DFT results

When one impact of a neutral 8 eV He atom on bare W(100) slab (incident along the normal, on a line that passes 1.36 Å from W at the top and 1.23 Å from W 1.5 Å below the top, slab at 0 K, depths below the host's highest atom, negative above it) is calculated with r2SCAN molecular dynamics (remark: one trajectory, not a mean), the depth of the projectile at t = 25.4 fs is 0.34 Å, the depth of the projectile at t = 31 fs is 0.14 Å, the depth of the projectile at t = 38.9 fs is -0.63 Å, the depth of the projectile at t = 46.7 fs is -1.74 Å, the depth of the projectile at t = 50.3 fs is -2.32 Å and the depth of the projectile at t = 57.5 fs is -3.48 Å. When one impact of a neutral 25 eV Ar atom on F/Si(100)-(2×1) (two F per dimer, one on each atom) (incident along the normal, on a line that passes 1.31 Å from Si 2.5 Å below the top and 0.63 Å from Si 3.9 Å below the top, slab at 0 K, depths below the host's highest atom, negative above it) is calculated with r2SCAN molecular dynamics (remark: one trajectory, not a mean), the depth of the projectile at t = 524.6 fs is 3.61 Å. When one impact of a neutral 6.8 eV Xe atom on bare Pt(111) slab (incident at 30° from the normal, on a line that passes 0.53 Å from Pt at the top and 0.58 Å from Pt 2.3 Å below the top, slab at 0 K, depths below the host's highest atom, negative above it) is calculated with r2SCAN molecular dynamics (remark: one trajectory, not a mean), the depth of the projectile at t = 1.3 fs is -4.36 Å, the depth of the projectile at t = 24 fs is -3.74 Å, the depth of the projectile at t = 44.4 fs is -3.17 Å, the depth of the projectile at t = 65 fs is -2.61 Å, the depth of the projectile at t = 86.6 fs is -2.06 Å and the depth of the projectile at t = 107.6 fs is -1.73 Å.